Computed values

* amorphous Ga-Zn-O with Ga:Zn = 1:2, O atom (bonded to 1 Ga and 2 Zn; 2.82 Å from the defect) at an O vacancy holding one H (charge -1; as H on metal; the missing O was bonded to 3 Ga; nearest metals Ga at 1.5 Å, Ga at 1.9 Å, Ga at 2.0 Å, Zn at 2.5 Å and Zn at 3.4 Å): HSE06 on r2SCAN geometries (remark: such values missed their lab check; a learned potential made the glass; it may ionize in a larger cell; metals trap two of the electrons, and in HSE06 such forms are almost never as stable as charge +1) ¹⁷O quadrupole coupling constant (C_Q) 4.30 MHz